Calculated properties

At the r²SCAN level, Au at the Σ7 (321)[-111] symmetric tilt grain boundary in bcc Mo (solute swapped for a Mo atom 0.8 Å from the plane of the boundary, one per 0.93 nm² of boundary area) (remark: this method missed its lab check) shows an energy of the segregated solute minus that of the solute on a substitutional site in bulk Mo of -0.96 eV.